{"compound": "H8Fe3P2O12", "space_group": "P21/c", "method": "HSE06", "remark": "without LO-TO splitting", "highest optical phonon frequency at Γ [1/cm]": 3457}
{"compound": "Ga₂SiO₅", "space_group": "Cmcm, No. 63", "method": "SevenNet-l3i5 (machine-learned potential)", "formation energy per atom [eV atom⁻¹]": -2.1}
{"compound": "MoRuIrO₆", "space_group": "P3̄m1, No. 164", "system": "P-3m1 order with 0% unlike pairs", "method": "HSE06", "net magnetic moment μ [μB per atom]": 0.2}
{"compound": "LiHg₂InSe₂S₂", "space_group": "P4̄, No. 81", "system": "-1% biaxial strain in the (001) plane", "method": "PET-OMAD-S (machine-learned potential)", "mean atomic volume [Å³ per atom]": 25}